First-principles data

At the HISS level, La3CuSnSe7 in P6_3 (+1.2% isotropic strain within the (0001) plane) shows a computed band gap of 2.65 eV.

According to B3PW91, SiZr2TiO8 in Cmm2 has a computed band gap of 4.13 eV.

At the PBE0@PBE level, KLiSe in P4/nmm (at 4.5 GPa) shows a computed band gap of 4.93 eV.

At the HSE06 level, V2WMo2 in R-3m shows a computed band gap of 0.00 eV.